DFT results

Formula, Space group, Theory, Result, lab value
CaTi4S8, R-3m, r2SCAN meta-GGA, magnetization 0.021 T; spin polarization of the density of states at the Fermi level -2 %, -
ZnNi6Ta, No. 123, r2SCAN meta-GGA, magnetization 0.069 T; spin polarization of the density of states at the Fermi level -78 %, -
MnBaF6, No. 166, r2SCAN+U, magnetization 0.32 T, -
MnFeB2O6, No. 2, r2SCAN+U, magnetization 0.13 T, -
Ta2MnSe5, No. 63, r2SCAN+rVV10, magnetization 0.20 T; spin polarization of the density of states at the Fermi level -50 %, -
IrAcRa2O6, No. 148, r2SCAN meta-GGA, magnetization 0.14 T; spin polarization of the density of states at the Fermi level -100 %, -
Sn3AuTi12, No. 47, r2SCAN meta-GGA, magnetization 0.13 T; spin polarization of the density of states at the Fermi level 17 %, -
Li7Yb2CuN4, Imm2, r2SCAN meta-GGA, magnetization 0.013 T; spin polarization of the density of states at the Fermi level -76 %, -
PuBaBr6, No. 148, r2SCAN+U, magnetization 0.15 T, -
ScTi5In2, Amm2, r2SCAN meta-GGA, magnetization 0.60 T; spin polarization of the density of states at the Fermi level 5 %, -
Sn3Sc5, No. 140, r2SCAN meta-GGA, magnetization 0.23 T; spin polarization of the density of states at the Fermi level 47 %, -
C4H10Cl4MoO2, No. 9, r2SCAN+rVV10, magnetization 0.090 T, -
Sc2CeCs3S6, No. 12, r2SCAN+rVV10, magnetization 0.035 T, -
La6Zn2Ga, Fmmm, r2SCAN meta-GGA, magnetization 0.13 T; spin polarization of the density of states at the Fermi level 16 %, -
AgNiLa3, No. 12, r2SCAN meta-GGA, magnetization 0.069 T; spin polarization of the density of states at the Fermi level -9 %, -
AmMn2LaO6, No. 26, r2SCAN+U, magnetization 0.19 T, -
PuScRbBr6, No. 163, r2SCAN+rVV10, magnetization 0.21 T, -
MnEuBaS3, No. 63, r2SCAN+rVV10, magnetization 0.15 T; spin polarization of the density of states at the Fermi level 100 %, -
PuPb2SrO6, No. 12, r2SCAN meta-GGA, magnetization 0.14 T, -
YbB2O4Cl, No. 2, r2SCAN meta-GGA, magnetization 0.12 T, -
V2CrO6, No. 136, r2SCAN+U, magnetization 0.53 T; spin polarization of the density of states at the Fermi level 100 %, -
GdZn, Pm-3m, r2SCAN meta-GGA, magnetization 1.96 T; spin polarization of the density of states at the Fermi level 13 %, saturation moment per atom 3.35 μB (CsCl type)
Ca3LaMn4O12, Pm, r2SCAN+U, magnetization 0.70 T; spin polarization of the density of states at the Fermi level 100 %, -
K2MnP2O8, No. 147, r2SCAN+U, magnetization 0.19 T, -
Ti3CoAu, Cmcm, r2SCAN meta-GGA, magnetization 0.20 T; spin polarization of the density of states at the Fermi level 25 %, -
CuBaB2O5, No. 5, r2SCAN meta-GGA, magnetization 0.098 T, -
PtBa8P2, No. 12, r2SCAN meta-GGA, magnetization 0.044 T; spin polarization of the density of states at the Fermi level 47 %, -
Ce4OS6, P63mc, r2SCAN meta-GGA, magnetization 0.096 T; spin polarization of the density of states at the Fermi level 100 %, -
molybdenum ferrite, No. 12, r2SCAN+U, magnetization 0.15 T, "Fe2MoO4 (inverse spinel, Fd-3m): saturation moment per atom 0.0257 μB (0 K)"
EuTlBr3, No. 63, r2SCAN+rVV10, magnetization 0.48 T, -
CrNi2Se6, No. 12, r2SCAN+rVV10, magnetization 0.17 T; spin polarization of the density of states at the Fermi level 20 %, -
VPaLiO5, No. 15, r2SCAN meta-GGA, magnetization 0.096 T, -